DFT results

Q: What does PBEsol + dilute-defect thermodynamics give for a Mo-site vacancy (V_Mo) in trimolybdenum silicide (Pm-3n) (remark: not checked against measurements)?
A: The effective formation energy at low temperature (stoichiometric crystal) is 2.21 eV.

Task: estimate the r2SCAN + dilute-defect thermodynamics result for an Al-site vacancy (V_Al) in CuAl (C2/m) (Al site, Wyckoff position 4i, nearest neighbor Cu at 2.50 Å, β = 125°) (remark: not checked against measurements).
Answer: effective formation energy at low temperature (stoichiometric crystal) 1.66 eV

Q: What does RPBE + dilute-defect thermodynamics give for an Al interstitial (Al_i) in zirconium trialuminide (I4/mmm) (D0₂₃ structure) (remark: not checked against measurements; a host atom left its site as it relaxed)?
A: The effective formation energy at low temperature (stoichiometric crystal) is 2.19 eV.

Q: What does r2SCAN + dilute-defect thermodynamics give for an Al interstitial (Al_i) in Al2La (Fd-3m) (remark: not checked against measurements)?
A: The effective formation energy at low temperature (stoichiometric crystal) is 3.03 eV.

Q: What does r2SCAN + dilute-defect thermodynamics give for a Pt-site vacancy (V_Pt) in platinum silicide (Pnma) (remark: not checked against measurements; the crystal distorts easily, so it may depend on the cell)?
A: The effective formation energy at low temperature (stoichiometric crystal) is 0.28 eV.

Task: estimate the r2SCAN + dilute-defect thermodynamics result for a Hf interstitial (Hf_i) in Al3Hf (I4/mmm) (D0_22 phase, one Al displaced off-site) (remark: not checked against measurements; may not be converged with the cell's size).
Answer: effective formation energy at low temperature (stoichiometric crystal) 1.99 eV

Q: What does r2SCAN + dilute-defect thermodynamics give for a Ca interstitial (Ca_i) in Al4Ca (I4/mmm) (remark: not checked against measurements)?
A: The effective formation energy at low temperature (stoichiometric crystal) is 3.85 eV.

Task: estimate the PBEsol + dilute-defect thermodynamics result for a Ta interstitial (Ta_i) in ditantalum silicide (I4/mcm) (with one silicon atom dislodged from its original site) (remark: not checked against measurements).
Answer: effective formation energy at low temperature (stoichiometric crystal) 7.36 eV

Task: estimate the r2SCAN + dilute-defect thermodynamics result for a Hf antisite on the Si site (Hf_Si) in hafnium monosilicide (Pnma) (remark: not checked against measurements).
Answer: effective formation energy at low temperature (stoichiometric crystal) 5.23 eV

Q: What does RPBE + dilute-defect thermodynamics give for Rh on Si's site in Rh2Si (Pnma) (remark: not checked against measurements)?
A: The effective formation energy at low temperature (stoichiometric crystal) is 1.34 eV.

Q: What does RPBE + dilute-defect thermodynamics give for an Al-site vacancy (V_Al) in Cu3Al (Pmmn) (a < b setting) (remark: not checked against measurements)?
A: The effective formation energy at low temperature (stoichiometric crystal) is 1.31 eV.

Q: What does r2SCAN + dilute-defect thermodynamics give for a Pt-site vacancy (V_Pt) in Pt2Al3 (P-3m1) (remark: not checked against measurements)?
A: The effective formation energy at low temperature (stoichiometric crystal) is 1.65 eV.

Q: What does r2SCAN + dilute-defect thermodynamics give for a Ni antisite on the Si site (Ni_Si) in dinickel silicide (Pnma) (remark: not checked against measurements)?
A: The effective formation energy at low temperature (stoichiometric crystal) is 0.89 eV.

Task: estimate the PBEsol + dilute-defect thermodynamics result for Ru vacancy in RuAl (Pm-3m) (remark: not checked against measurements).
Answer: effective formation energy at low temperature (stoichiometric crystal) 1.57 eV

Q: What does PBEsol + dilute-defect thermodynamics give for an Al interstitial (Al_i) in scandium trialuminide (Pm-3m) (remark: not checked against measurements)?
A: The effective formation energy at low temperature (stoichiometric crystal) is 3.30 eV.

Q: What does PBEsol + dilute-defect thermodynamics give for an Os antisite on the Si site (Os_Si) in osmium monosilicide (Pm-3m) (remark: not checked against measurements)?
A: The effective formation energy at low temperature (stoichiometric crystal) is 4.04 eV.

Q: What does r2SCAN + dilute-defect thermodynamics give for Si vacancy in W5Si3 (I4/mcm) (the 8h Si site) (remark: not checked against measurements)?
A: The effective formation energy at low temperature (stoichiometric crystal) is 1.53 eV.

Q: What does PBEsol + dilute-defect thermodynamics give for off-center Si on La's site in lanthanum disilicide (I41/amd) (remark: not checked against measurements)?
A: The effective formation energy at low temperature (stoichiometric crystal) is 1.32 eV.

Q: What does PBEsol + dilute-defect thermodynamics give for interstitial Al in Zr4Al3 (P6/mmm) (remark: not checked against measurements; a host atom left its site as it relaxed)?
A: The effective formation energy at low temperature (stoichiometric crystal) is 4.08 eV.

Task: estimate the PBEsol + dilute-defect thermodynamics result for Al vacancy in Al3V (I4/mmm) (the 4d Al site, D022 structure) (remark: not checked against measurements).
Answer: effective formation energy at low temperature (stoichiometric crystal) 1.91 eV

Q: What does RPBE + dilute-defect thermodynamics give for a Si-site vacancy (V_Si) in diplatinum silicide (I4/mmm) (remark: not checked against measurements)?
A: The effective formation energy at low temperature (stoichiometric crystal) is 1.03 eV.

Task: estimate the PBEsol + dilute-defect thermodynamics result for an Al interstitial (Al_i) in Al3Y (P63/mmc) (remark: not checked against measurements).
Answer: effective formation energy at low temperature (stoichiometric crystal) 3.24 eV

Task: estimate the PBEsol + dilute-defect thermodynamics result for a Mo interstitial (Mo_i) in Al8Mo3 (C2/m) (one Al displaced off-site, unit-cell angle β = 101°) (remark: not checked against measurements).
Answer: effective formation energy at low temperature (stoichiometric crystal) 5.45 eV

Q: What does r2SCAN + dilute-defect thermodynamics give for a Sc-site vacancy (V_Sc) in ScAl (Pm-3m) (remark: not checked against measurements)?
A: The effective formation energy at low temperature (stoichiometric crystal) is 0.69 eV.

Q: What does RPBE + dilute-defect thermodynamics give for a Ta antisite on the Al site (Ta_Al) in tantalum trialuminide (I4/mmm) (D0_22-ordered, aluminum site at Wyckoff 2b) (remark: not checked against measurements)?
A: The effective formation energy at low temperature (stoichiometric crystal) is 1.15 eV.

Task: estimate the PBEsol + dilute-defect thermodynamics result for an Al-site vacancy (V_Al) in Al2Ti (Cmmm) (Wyckoff 2d Al site, lattice parameter a smaller than b) (remark: not checked against measurements).
Answer: effective formation energy at low temperature (stoichiometric crystal) 1.76 eV

Q: What does RPBE + dilute-defect thermodynamics give for a vanadium antisite on the Si site in vanadium disilicide (P6222) (remark: not checked against measurements)?
A: The effective formation energy at low temperature (stoichiometric crystal) is 1.95 eV.

Task: estimate the r2SCAN + dilute-defect thermodynamics result for off-center Ca on Si's site in CaSi2 (R-3m) (the 6c Si site whose nearest neighbor is Si at 2.38 Å) (remark: not checked against measurements; a host atom left its site as it relaxed).
Answer: effective formation energy at low temperature (stoichiometric crystal) 4.14 eV

Task: estimate the PBEsol + dilute-defect thermodynamics result for Ca vacancy in CaSi (Cmcm) (remark: not checked against measurements).
Answer: effective formation energy at low temperature (stoichiometric crystal) 1.58 eV

Task: estimate the RPBE + dilute-defect thermodynamics result for a Si interstitial (Si_i) in molybdenum disilicide (I4/mmm) (remark: not checked against measurements; may not be converged with the cell's size).
Answer: effective formation energy at low temperature (stoichiometric crystal) 4.97 eV

Q: What does RPBE + dilute-defect thermodynamics give for an Al-site vacancy (V_Al) in titanium trialuminide (I4/mmm) (Al sublattice 4d, Strukturbericht D0_22) (remark: not checked against measurements)?
A: The effective formation energy at low temperature (stoichiometric crystal) is 2.38 eV.

Task: estimate the PBEsol + dilute-defect thermodynamics result for a Sc-site vacancy (V_Sc) in Al2Sc (Fd-3m) (remark: not checked against measurements).
Answer: effective formation energy at low temperature (stoichiometric crystal) 2.11 eV